Within TASK, N_O point defect close to the interface of amorphous Al₂O₃ on amorphous InGa₃Zn₂O₈ (distance to interface 1 = 6.3 Å, in a-InGa₃Zn₂O₈, nearest neighbors 1 × Ga, 2 × In, 1 × Zn) (remark: one site in one model; includes a wider rearrangement of the stack; not converged with the cell's size; an unsure charge correction; the same calculation in HSE06 missed its lab check) is found to have a (+5/+3) charge transition level above the a-InGa₃Zn₂O₈ VBM of 1.35 eV and a (+3/-1) charge transition level above the a-InGa₃Zn₂O₈ VBM of 1.39 eV.